Simulation summary

compound & symmetry & theory & result \\
\hline
AgZn$_{2}$GaS$_{4}$ & I$\bar{4}$2m & HSE06 & lattice thermal conductivity in its best direction at 300 K by the Boltzmann equation in HSE06 5.88 W/(m K) \\
Ca$_{2}$VO$_{3}$ & P$\bar{3}$m1 & r2SCAN & largest atomic moment 2.15 μB; magnetisation 0.00 T; lead of parallel spins over the best other order -136 meV per magnetic atom \\